Computed values

## ordered ZnGe0.5Si0.5N2 (space group P2_1)
r2SCAN results
phonon contribution to the Helmholtz free energy (T = 50 K): 85 meV per atom
phonon contribution to the Helmholtz free energy (T = 100 K): 84 meV per atom
phonon contribution to the Helmholtz free energy (T = 200 K): 78 meV per atom
phonon contribution to the Helmholtz free energy (T = 298 K): 65 meV per atom
phonon contribution to the Helmholtz free energy (T = 600 K): -6 meV per atom
phonon contribution to the Helmholtz free energy (T = 1000 K): -152 meV per atom

## Al3Te3I (space group Pnma)
r²SCAN+rVV10 results
phonon contribution to the Helmholtz free energy (T = 50 K): 30 meV per atom
phonon contribution to the Helmholtz free energy (T = 100 K): 24 meV per atom
phonon contribution to the Helmholtz free energy (T = 200 K): 0.0 meV per atom
phonon contribution to the Helmholtz free energy (T = 298 K): -34 meV per atom
phonon contribution to the Helmholtz free energy (T = 600 K): -181 meV per atom
phonon contribution to the Helmholtz free energy (T = 1000 K): -436 meV per atom

## Ga4BiAs3 (space group P-43m)
r²SCAN+rVV10 results
phonon contribution to the Helmholtz free energy (T = 50 K): 30 meV per atom
phonon contribution to the Helmholtz free energy (T = 100 K): 25 meV per atom
phonon contribution to the Helmholtz free energy (T = 200 K): 4 meV per atom
phonon contribution to the Helmholtz free energy (T = 298 K): -28 meV per atom
phonon contribution to the Helmholtz free energy (T = 600 K): -168 meV per atom
phonon contribution to the Helmholtz free energy (T = 1000 K): -413 meV per atom

## AlSnO3 (space group P-31m)
r2SCAN results
phonon contribution to the Helmholtz free energy (T = 50 K): 78 meV per atom
phonon contribution to the Helmholtz free energy (T = 100 K): 76 meV per atom
phonon contribution to the Helmholtz free energy (T = 200 K): 69 meV per atom
phonon contribution to the Helmholtz free energy (T = 298 K): 56 meV per atom
phonon contribution to the Helmholtz free energy (T = 600 K): -19 meV per atom
phonon contribution to the Helmholtz free energy (T = 1000 K): -172 meV per atom

## AuCu3-type ScPd3
r2SCAN results
phonon contribution to the Helmholtz free energy (T = 50 K): 27 meV per atom
phonon contribution to the Helmholtz free energy (T = 100 K): 22 meV per atom
phonon contribution to the Helmholtz free energy (T = 200 K): 2 meV per atom
phonon contribution to the Helmholtz free energy (T = 298 K): -30 meV per atom
phonon contribution to the Helmholtz free energy (T = 600 K): -172 meV per atom
phonon contribution to the Helmholtz free energy (T = 1000 K): -419 meV per atom

## silica (space group R-3)
r2SCAN results
phonon contribution to the Helmholtz free energy (T = 50 K): 105 meV per atom
phonon contribution to the Helmholtz free energy (T = 100 K): 104 meV per atom
phonon contribution to the Helmholtz free energy (T = 200 K): 97 meV per atom
phonon contribution to the Helmholtz free energy (T = 298 K): 85 meV per atom
phonon contribution to the Helmholtz free energy (T = 600 K): 19 meV per atom
phonon contribution to the Helmholtz free energy (T = 1000 K): -118 meV per atom

## CaBe2P2 (space group P-3m1)
r2SCAN results
phonon contribution to the Helmholtz free energy (T = 50 K): 60 meV per atom
phonon contribution to the Helmholtz free energy (T = 100 K): 59 meV per atom
phonon contribution to the Helmholtz free energy (T = 200 K): 51 meV per atom
phonon contribution to the Helmholtz free energy (T = 298 K): 36 meV per atom
phonon contribution to the Helmholtz free energy (T = 600 K): -50 meV per atom
phonon contribution to the Helmholtz free energy (T = 1000 K): -220 meV per atom

## NiScON (space group P4/mmm)
r2SCAN results
phonon contribution to the Helmholtz free energy (T = 50 K): 63 meV per atom
phonon contribution to the Helmholtz free energy (T = 100 K): 62 meV per atom
phonon contribution to the Helmholtz free energy (T = 200 K): 54 meV per atom
phonon contribution to the Helmholtz free energy (T = 298 K): 39 meV per atom
phonon contribution to the Helmholtz free energy (T = 600 K): -45 meV per atom
phonon contribution to the Helmholtz free energy (T = 1000 K): -213 meV per atom

## CuZrTiO5 (space group P212121)
r2SCAN results
phonon contribution to the Helmholtz free energy (T = 50 K): 68 meV per atom
phonon contribution to the Helmholtz free energy (T = 100 K): 67 meV per atom
phonon contribution to the Helmholtz free energy (T = 200 K): 59 meV per atom
phonon contribution to the Helmholtz free energy (T = 298 K): 44 meV per atom
phonon contribution to the Helmholtz free energy (T = 600 K): -39 meV per atom
phonon contribution to the Helmholtz free energy (T = 1000 K): -204 meV per atom

## ordered In0.75Al0.25As (space group P-43m)
r²SCAN+rVV10 results
phonon contribution to the Helmholtz free energy (T = 50 K): 31 meV per atom
phonon contribution to the Helmholtz free energy (T = 100 K): 26 meV per atom
phonon contribution to the Helmholtz free energy (T = 200 K): 5 meV per atom
phonon contribution to the Helmholtz free energy (T = 298 K): -27 meV per atom
phonon contribution to the Helmholtz free energy (T = 600 K): -167 meV per atom
phonon contribution to the Helmholtz free energy (T = 1000 K): -411 meV per atom

## TiV2O7 (space group Pa-3)
r2SCAN results
phonon contribution to the Helmholtz free energy (T = 50 K): 73 meV per atom
phonon contribution to the Helmholtz free energy (T = 100 K): 71 meV per atom
phonon contribution to the Helmholtz free energy (T = 200 K): 61 meV per atom
phonon contribution to the Helmholtz free energy (T = 298 K): 43 meV per atom
phonon contribution to the Helmholtz free energy (T = 600 K): -46 meV per atom
phonon contribution to the Helmholtz free energy (T = 1000 K): -217 meV per atom

## alpha-potassium gadolinium tungstate
r2SCAN results
phonon contribution to the Helmholtz free energy (T = 50 K): 67 meV per atom
phonon contribution to the Helmholtz free energy (T = 100 K): 65 meV per atom
phonon contribution to the Helmholtz free energy (T = 200 K): 54 meV per atom
phonon contribution to the Helmholtz free energy (T = 298 K): 35 meV per atom
phonon contribution to the Helmholtz free energy (T = 600 K): -58 meV per atom
phonon contribution to the Helmholtz free energy (T = 1000 K): -236 meV per atom

## Sr2FeO3 (space group Immm)
r²SCAN+U results
phonon contribution to the Helmholtz free energy (T = 50 K): 47 meV per atom
phonon contribution to the Helmholtz free energy (T = 100 K): 45 meV per atom
phonon contribution to the Helmholtz free energy (T = 200 K): 33 meV per atom
phonon contribution to the Helmholtz free energy (T = 298 K): 12 meV per atom
phonon contribution to the Helmholtz free energy (T = 600 K): -94 meV per atom
phonon contribution to the Helmholtz free energy (T = 1000 K): -292 meV per atom

## Cr2(PO4)(P2O7) (space group C2/c)
r²SCAN+U results
phonon contribution to the Helmholtz free energy (T = 50 K): 95 meV per atom
phonon contribution to the Helmholtz free energy (T = 100 K): 94 meV per atom
phonon contribution to the Helmholtz free energy (T = 200 K): 89 meV per atom
phonon contribution to the Helmholtz free energy (T = 298 K): 77 meV per atom
phonon contribution to the Helmholtz free energy (T = 600 K): 11 meV per atom
phonon contribution to the Helmholtz free energy (T = 1000 K): -128 meV per atom

## RbY2CuS4 (space group Cmcm)
r2SCAN results
phonon contribution to the Helmholtz free energy (T = 50 K): 33 meV per atom
phonon contribution to the Helmholtz free energy (T = 100 K): 29 meV per atom
phonon contribution to the Helmholtz free energy (T = 200 K): 10 meV per atom
phonon contribution to the Helmholtz free energy (T = 298 K): -19 meV per atom
phonon contribution to the Helmholtz free energy (T = 600 K): -150 meV per atom
phonon contribution to the Helmholtz free energy (T = 1000 K): -384 meV per atom

## InGaSeS2 (space group Cmc2_1)
r²SCAN+rVV10 results
phonon contribution to the Helmholtz free energy (T = 50 K): 34 meV per atom
phonon contribution to the Helmholtz free energy (T = 100 K): 30 meV per atom
phonon contribution to the Helmholtz free energy (T = 200 K): 11 meV per atom
phonon contribution to the Helmholtz free energy (T = 298 K): -18 meV per atom
phonon contribution to the Helmholtz free energy (T = 600 K): -149 meV per atom
phonon contribution to the Helmholtz free energy (T = 1000 K): -382 meV per atom

## brookite titanium dioxide
r2SCAN results
phonon contribution to the Helmholtz free energy (T = 50 K): 73 meV per atom
phonon contribution to the Helmholtz free energy (T = 100 K): 72 meV per atom
phonon contribution to the Helmholtz free energy (T = 200 K): 65 meV per atom
phonon contribution to the Helmholtz free energy (T = 298 K): 52 meV per atom
phonon contribution to the Helmholtz free energy (T = 600 K): -23 meV per atom
phonon contribution to the Helmholtz free energy (T = 1000 K): -178 meV per atom

## ordered Ge0.5Si0.5O2 (space group I-4)
r2SCAN results
phonon contribution to the Helmholtz free energy (T = 50 K): 93 meV per atom
phonon contribution to the Helmholtz free energy (T = 100 K): 91 meV per atom
phonon contribution to the Helmholtz free energy (T = 200 K): 83 meV per atom
phonon contribution to the Helmholtz free energy (T = 298 K): 69 meV per atom
phonon contribution to the Helmholtz free energy (T = 600 K): -4 meV per atom
phonon contribution to the Helmholtz free energy (T = 1000 K): -152 meV per atom

## beta-PdBi2
r²SCAN+rVV10 results
phonon contribution to the Helmholtz free energy (T = 50 K): 10 meV per atom
phonon contribution to the Helmholtz free energy (T = 100 K): -1 meV per atom
phonon contribution to the Helmholtz free energy (T = 200 K): -39 meV per atom
phonon contribution to the Helmholtz free energy (T = 298 K): -89 meV per atom
phonon contribution to the Helmholtz free energy (T = 600 K): -289 meV per atom
phonon contribution to the Helmholtz free energy (T = 1000 K): -614 meV per atom

## CdIn2Se4 (space group P-42m)
r²SCAN+rVV10 results
phonon contribution to the Helmholtz free energy (T = 50 K): 23 meV per atom
phonon contribution to the Helmholtz free energy (T = 100 K): 17 meV per atom
phonon contribution to the Helmholtz free energy (T = 200 K): -9 meV per atom
phonon contribution to the Helmholtz free energy (T = 298 K): -47 meV per atom
phonon contribution to the Helmholtz free energy (T = 600 K): -205 meV per atom
phonon contribution to the Helmholtz free energy (T = 1000 K): -474 meV per atom

## Lu2Si2O7 (space group P21/c)
r2SCAN results
phonon contribution to the Helmholtz free energy (T = 50 K): 83 meV per atom
phonon contribution to the Helmholtz free energy (T = 100 K): 82 meV per atom
phonon contribution to the Helmholtz free energy (T = 200 K): 73 meV per atom
phonon contribution to the Helmholtz free energy (T = 298 K): 59 meV per atom
phonon contribution to the Helmholtz free energy (T = 600 K): -20 meV per atom
phonon contribution to the Helmholtz free energy (T = 1000 K): -176 meV per atom

## Sc2Ti4O9 (space group Cc)
r²SCAN+U results
phonon contribution to the Helmholtz free energy (T = 50 K): 68 meV per atom
phonon contribution to the Helmholtz free energy (T = 100 K): 67 meV per atom
phonon contribution to the Helmholtz free energy (T = 200 K): 61 meV per atom
phonon contribution to the Helmholtz free energy (T = 298 K): 48 meV per atom
phonon contribution to the Helmholtz free energy (T = 600 K): -29 meV per atom
phonon contribution to the Helmholtz free energy (T = 1000 K): -186 meV per atom

## CaAlO(BO3) (space group Ccc2)
r2SCAN results
phonon contribution to the Helmholtz free energy (T = 50 K): 96 meV per atom
phonon contribution to the Helmholtz free energy (T = 100 K): 95 meV per atom
phonon contribution to the Helmholtz free energy (T = 200 K): 88 meV per atom
phonon contribution to the Helmholtz free energy (T = 298 K): 75 meV per atom
phonon contribution to the Helmholtz free energy (T = 600 K): 5 meV per atom
phonon contribution to the Helmholtz free energy (T = 1000 K): -139 meV per atom

## AgZnCr4Se8 (space group F-43m)
r2SCAN results
phonon contribution to the Helmholtz free energy (T = 50 K): 30 meV per atom
phonon contribution to the Helmholtz free energy (T = 100 K): 26 meV per atom
phonon contribution to the Helmholtz free energy (T = 200 K): 7 meV per atom
phonon contribution to the Helmholtz free energy (T = 298 K): -23 meV per atom
phonon contribution to the Helmholtz free energy (T = 600 K): -158 meV per atom
phonon contribution to the Helmholtz free energy (T = 1000 K): -397 meV per atom

## Cu2MgO4 (space group I4_1/a)
r2SCAN results
phonon contribution to the Helmholtz free energy (T = 50 K): 72 meV per atom
phonon contribution to the Helmholtz free energy (T = 100 K): 71 meV per atom
phonon contribution to the Helmholtz free energy (T = 200 K): 63 meV per atom
phonon contribution to the Helmholtz free energy (T = 298 K): 49 meV per atom
phonon contribution to the Helmholtz free energy (T = 600 K): -28 meV per atom
phonon contribution to the Helmholtz free energy (T = 1000 K): -187 meV per atom

## double perovskite Ca2InTaO6
r2SCAN results
phonon contribution to the Helmholtz free energy (T = 50 K): 61 meV per atom
phonon contribution to the Helmholtz free energy (T = 100 K): 59 meV per atom
phonon contribution to the Helmholtz free energy (T = 200 K): 50 meV per atom
phonon contribution to the Helmholtz free energy (T = 298 K): 32 meV per atom
phonon contribution to the Helmholtz free energy (T = 600 K): -58 meV per atom
phonon contribution to the Helmholtz free energy (T = 1000 K): -235 meV per atom

## InMoSbO6 (space group P42nm)
r2SCAN results
phonon contribution to the Helmholtz free energy (T = 50 K): 69 meV per atom
phonon contribution to the Helmholtz free energy (T = 100 K): 68 meV per atom
phonon contribution to the Helmholtz free energy (T = 200 K): 60 meV per atom
phonon contribution to the Helmholtz free energy (T = 298 K): 45 meV per atom
phonon contribution to the Helmholtz free energy (T = 600 K): -37 meV per atom
phonon contribution to the Helmholtz free energy (T = 1000 K): -200 meV per atom

## SnGeSi2 (space group I-42d)
r2SCAN results
phonon contribution to the Helmholtz free energy (T = 50 K): 44 meV per atom
phonon contribution to the Helmholtz free energy (T = 100 K): 41 meV per atom
phonon contribution to the Helmholtz free energy (T = 200 K): 26 meV per atom
phonon contribution to the Helmholtz free energy (T = 298 K): 2 meV per atom
phonon contribution to the Helmholtz free energy (T = 600 K): -112 meV per atom
phonon contribution to the Helmholtz free energy (T = 1000 K): -322 meV per atom

## RhPS4 (space group P-1)
r²SCAN+rVV10 results
phonon contribution to the Helmholtz free energy (T = 50 K): 51 meV per atom
phonon contribution to the Helmholtz free energy (T = 100 K): 48 meV per atom
phonon contribution to the Helmholtz free energy (T = 200 K): 35 meV per atom
phonon contribution to the Helmholtz free energy (T = 298 K): 14 meV per atom
phonon contribution to the Helmholtz free energy (T = 600 K): -92 meV per atom
phonon contribution to the Helmholtz free energy (T = 1000 K): -289 meV per atom

## Sr6(BP4O16)(PO4) (space group I-4c2)
r2SCAN results
phonon contribution to the Helmholtz free energy (T = 50 K): 86 meV per atom
phonon contribution to the Helmholtz free energy (T = 100 K): 84 meV per atom
phonon contribution to the Helmholtz free energy (T = 200 K): 74 meV per atom
phonon contribution to the Helmholtz free energy (T = 298 K): 57 meV per atom
phonon contribution to the Helmholtz free energy (T = 600 K): -27 meV per atom
phonon contribution to the Helmholtz free energy (T = 1000 K): -190 meV per atom

## molybdenum trioxide (space group Pc)
r2SCAN results
phonon contribution to the Helmholtz free energy (T = 50 K): 76 meV per atom
phonon contribution to the Helmholtz free energy (T = 100 K): 75 meV per atom
phonon contribution to the Helmholtz free energy (T = 200 K): 66 meV per atom
phonon contribution to the Helmholtz free energy (T = 298 K): 50 meV per atom
phonon contribution to the Helmholtz free energy (T = 600 K): -32 meV per atom
phonon contribution to the Helmholtz free energy (T = 1000 K): -194 meV per atom

## Sc2Fe3Si (space group P6_3/mmc)
r2SCAN results
phonon contribution to the Helmholtz free energy (T = 50 K): 42 meV per atom
phonon contribution to the Helmholtz free energy (T = 100 K): 40 meV per atom
phonon contribution to the Helmholtz free energy (T = 200 K): 29 meV per atom
phonon contribution to the Helmholtz free energy (T = 298 K): 7 meV per atom
phonon contribution to the Helmholtz free energy (T = 600 K): -100 meV per atom
phonon contribution to the Helmholtz free energy (T = 1000 K): -301 meV per atom